Calculated properties

| Formula | System | Theory | Remark | Log10 of the uptake rate on Mo(110) over that on SiOCH (250 °C) | Log10 of the uptake rate on Mo(110) over that on SiOCH (400 °C) | Log10 of the uptake rate on Mo(110) over that on SiOCH (550 °C) |
|---|---|---|---|---|---|---|
| bare Mo(110) versus methylated amorphous SiO2 (a model of SiOCH), with 2.8 Si-CH3 and 1.4 OH per nm² | initial uptake of MoCl5 after the inhibitor (dimethylamino)trimethylsilane (100 Pa; a full layer wherever it stays), precursor at 10 Pa | transition-state theory on rev-vdW-DF2//r2SCAN+rVV10 (no better than guessing on published processes) | this method missed its lab check on sticking probabilities; first steps on ideal surfaces, not a film's selectivity; one patch of a glass that a learned potential made; the slab may have a lower form; this approach missed its lab check on selectivity; uptake on Mo(110) may be too high | 18.6 | 15.6 | 13.6 |